DFT results

We ran PBEsol on Os4YCa (P6_3mc) and found that its bulk modulus is 213 GPa.
When CdSiO3 (C2/c) is calculated with r2SCAN, the net moment is 0.00 μB per atom.
We ran HSE06 on InSrBaSbO6 (R3) and found that its energy of formation is -2.19 eV per atom.
When AlSb (Pm-3n) is calculated with r2SCAN+rVV10, the net moment is 0.00 μB per atom.
We ran r2SCAN on ScAsO4 (Cmcm) and found that its density is 3.99 g/cm³, its energy above competing phases is 38 meV/atom and its cohesive energy is 5.48 eV/atom.
When VTiBiKO6 (Pma2) is calculated with r2SCAN, the largest atomic moment is 0.68 μB, the magnetisation is 0.00 T and the lead of parallel spins over the best other order is -5 meV per magnetic atom.
We ran phonons alone in r2SCAN, at 300 K on Ti3MgN4 (Pm-3m) (spin-orbit: if heavy) and found that its phonon-limited resistivity at 300 K in r2SCAN, with any correction for spin-orbit coupling is 22.77 μΩ cm and its mean free path of electrons at 300 K in r2SCAN, with any correction for spin-orbit coupling is 5.1 nm.
We ran r2SCAN on the (110) surface of Bi3AlO6 (Cmc21) and found that its ionization potential is 5.55 eV.